DFT results

single Zn adatom at an A step (with a square microfacet) of Pd(111)
functional: r2SCAN+rVV10
remark: this method missed its lab check on barriers; the slab's magnetism may be an artefact
hopping barrier on the upper terrace: 0.126 eV
hopping barrier along the step's foot: 0.444 eV
barrier for descending the step by a hop, from its upper edge: 0.416 eV
Ehrlich-Schwoebel barrier by a hop (descent saddle less terrace saddle): 0.351 eV
barrier for descending the step by exchange, from its upper edge: 0.353 eV
Ehrlich-Schwoebel barrier by exchange (descent saddle less terrace saddle): 0.288 eV

lone Cr adatom on stepped Ir(111) at the B step (triangular microfacet)
functional: DFT (PBEsol)
remark: the same calculation in r2SCAN+rVV10 missed its lab check on barriers
hopping barrier on the upper terrace: 0.238 eV
hopping barrier along the step's foot: 0.372 eV
barrier for descending the step by a hop, from its upper edge: 0.334 eV
Ehrlich-Schwoebel barrier by a hop (descent saddle less terrace saddle): 0.148 eV
barrier for descending the step by exchange, from its upper edge: 0.676 eV
Ehrlich-Schwoebel barrier by exchange (descent saddle less terrace saddle): 0.490 eV

Bi adatom at a close-packed W(110) step
functional: r2SCAN+rVV10
remark: this method missed its lab check on barriers; the slab's magnetism may be an artefact
hopping barrier on the upper terrace: 0.607 eV
hopping barrier along the step's foot: 0.461 eV
barrier for descending the step by a hop, from its upper edge: 0.753 eV
Ehrlich-Schwoebel barrier by a hop (descent saddle less terrace saddle): 0.426 eV

a single Sn adatom at an A step (with a square microfacet) of Ag(111)
functional: RPBE
remark: the same calculation in r2SCAN+rVV10 missed its lab check on barriers
hopping barrier on the upper terrace: 0.045 eV
hopping barrier along the step's foot: 0.274 eV
barrier for descending the step by a hop, from its upper edge: 0.429 eV
Ehrlich-Schwoebel barrier by a hop (descent saddle less terrace saddle): 0.363 eV
Ehrlich-Schwoebel barrier by exchange (descent saddle less terrace saddle): -0.068 eV